Computed values

When Co3CaGe2 (P6/mmm) is calculated with DFT-r2SCAN, the resistivity times mean free path along worst axis is 25.3 ×10⁻¹⁶ Ω m².

When Pd2IrMg8 (Immm) is calculated with DFT-r2SCAN, the resistivity times mean free path along worst axis is 20.7 ×10⁻¹⁶ Ω m².

When BaSrRhAs (Amm2) is calculated with r2SCAN+rVV10, the resistivity times mean free path along worst axis is 455 ×10⁻¹⁶ Ω m².

We ran DFT-r2SCAN on Zn2Ag9Sr (I41/amd) and found that its resistivity times mean free path along worst axis is 22.1 ×10⁻¹⁶ Ω m².

We ran DFT-r2SCAN on Sn2Ir2La7 (Imm2) and found that its resistivity times mean free path along worst axis is 63.8 ×10⁻¹⁶ Ω m² and its spin polarisation of current is 7 %.

When CaLa2Ir9 (R-3m) is calculated with DFT-r2SCAN, the resistivity times mean free path along worst axis is 18.2 ×10⁻¹⁶ Ω m².

We ran DFT-r2SCAN on NiGeAs4 (P21/c) and found that its resistivity times mean free path along worst axis is 40.4 ×10⁻¹⁶ Ω m².

When MoWSc2C3 (Cm) is calculated with DFT-r2SCAN, the resistivity times mean free path along worst axis is 38.5 ×10⁻¹⁶ Ω m².